Calculated properties

Within PBEsol, C₁₄H₁₈Br₂At₂N₂ in P1̄ is found to have a cell volume per atom of 13.2 Å³ per atom.